Simulation summary

## Al(CH3)ClF* → Al(CH3)F* + Cl* on the Al-terminated Al3Ti(110) surface
harmonic transition-state theory on optB88-vdW//rev-vdW-DF2 results
remark: the same calculation in rev-vdW-DF2 missed its lab check on barriers
200 °C forward rate constant, log10(k/s⁻¹): 10.2
300 °C forward rate constant, log10(k/s⁻¹): 10.7
400 °C forward rate constant, log10(k/s⁻¹): 11.0
300 °C reverse rate constant per site at unit coverages, log10(k/s⁻¹): 12.5
common logarithm of the reaction probability per molecule striking the surface from the gas at 300 °C: 0.0

## dissociation of adsorbed CH3OH into adsorbed CH2OH and H on Mo(111)
harmonic transition-state theory on optB88-vdW//rev-vdW-DF2 results
remark: the same calculation in rev-vdW-DF2 missed its lab check on barriers
200 °C forward rate constant, log10(k/s⁻¹): 4.6
300 °C forward rate constant, log10(k/s⁻¹): 5.9
400 °C forward rate constant, log10(k/s⁻¹): 6.9
300 °C reverse rate constant per site at unit coverages, log10(k/s⁻¹): 3.1
common logarithm of the reaction probability per molecule striking the surface from the gas at 300 °C: -2.3

## Rh(CH2CHCH2)2* + O* -> Rh(CH2CHCH2)(CH2CHCH)* + OH* on Rh (211)
harmonic transition-state theory on optB88-vdW//rev-vdW-DF2 results
remark: the same calculation in rev-vdW-DF2 missed its lab check on barriers
lg(kf/s⁻¹) at 200 °C, site-normalised, unit coverages: -0.4
lg(kf/s⁻¹) at 300 °C, site-normalised, unit coverages: 2.1
lg(kf/s⁻¹) at 400 °C, site-normalised, unit coverages: 3.8
300 °C reverse rate constant per site at unit coverages, log10(k/s⁻¹): -0.8

## dissociation of adsorbed Mo(NH2)Br2 into adsorbed Mo(NH)Br2 and H on Mo/N-terminated β-Mo2N(001)
harmonic transition-state theory on optB88-vdW//rev-vdW-DF2 results
remark: the same calculation in rev-vdW-DF2 missed its lab check on barriers
200 °C forward rate constant, log10(k/s⁻¹): -0.4
300 °C forward rate constant, log10(k/s⁻¹): 2.1
400 °C forward rate constant, log10(k/s⁻¹): 3.8
300 °C reverse rate constant per site at unit coverages, log10(k/s⁻¹): 1.3

## the reaction Si3H8* → SiH3SiHSiH3* + H* on Si/Ti-terminated C54-TiSi2(131) (axes a < b < c)
harmonic transition-state theory on r2SCAN+rVV10//rev-vdW-DF2 results
remark: the same calculation in rev-vdW-DF2 missed its lab check on barriers; it probably has a faster way to split
200 °C forward rate constant, log10(k/s⁻¹): 11.9
300 °C forward rate constant, log10(k/s⁻¹): 12.1
400 °C forward rate constant, log10(k/s⁻¹): 12.3
300 °C reverse rate constant per site at unit coverages, log10(k/s⁻¹): 6.7
common logarithm of the reaction probability per molecule striking the surface from the gas at 300 °C: 0.0

## surface reaction Al(CH3)3* + RhCl(PF3)2* ⟶ Al(CH3)3Cl* + Rh(PF3)2* on the Al/Rh-terminated RhAl(110) slab
harmonic transition-state theory on RPBE//rev-vdW-DF2 results
remark: only an estimate, as no saddle converged
lg(kf/s⁻¹) at 200 °C, site-normalised, unit coverages: 6.4
lg(kf/s⁻¹) at 300 °C, site-normalised, unit coverages: 7.2
lg(kf/s⁻¹) at 400 °C, site-normalised, unit coverages: 7.8

## reaction NiCp2* → Ni(cyclo[CCHCHCHCH])(Cp)* + H* on Ni(111)
harmonic transition-state theory on RPBE//rev-vdW-DF2 results
200 °C forward rate constant, log10(k/s⁻¹): 3.4
300 °C forward rate constant, log10(k/s⁻¹): 5.0
400 °C forward rate constant, log10(k/s⁻¹): 6.2
300 °C reverse rate constant per site at unit coverages, log10(k/s⁻¹): -5.0
common logarithm of the reaction probability per molecule striking the surface from the gas at 300 °C: -12.7

## CH3Cl(ads) → CH3(ads) + Cl(ads) on HfSi(210) (Si termination, b < c < a setting)
harmonic transition-state theory on optB88-vdW//rev-vdW-DF2 results
remark: the same calculation in rev-vdW-DF2 missed its lab check on barriers
200 °C forward rate constant, log10(k/s⁻¹): 6.5
300 °C forward rate constant, log10(k/s⁻¹): 7.6
400 °C forward rate constant, log10(k/s⁻¹): 8.4
300 °C reverse rate constant per site at unit coverages, log10(k/s⁻¹): -3.7
common logarithm of the reaction probability per molecule striking the surface from the gas at 300 °C: -0.8